Computed values

Crystal	Symmetry	System	Method	Remark	ω_max(Γ) [cm⁻¹]
monoclinic ordered GeS0.8Se0.2	C2/m	-	DFT (PBEsol)	without LO-TO splitting	224
LaRu2B2	Fddd	-	hybrid DFT (HSE06)	without LO-TO splitting	746
rhombohedral CsBiS2	R3m	-	optB88-vdW	without LO-TO splitting	247
monoclinic MoRh	P2/m	-	DFT (r2SCAN)	without LO-TO splitting	240
zinc orthosilicate phase III	-	(010)-plane biaxial strain: +0.5%	DFT (r2SCAN)	without LO-TO splitting	1025
monoclinic Pt3GeSi2	Cm	-	DFT (PBEsol)	doubtful: it relaxed to a cell whose proportions differ from the given one's by over 8%; without LO-TO splitting	344
trigonal La3LuS6	P3m1	-	DFT (r2SCAN)	without LO-TO splitting	292
tetragonal Sc2Se	P4/nmm	using the Sc2S cell parameters	hybrid DFT (HSE06)	without LO-TO splitting	278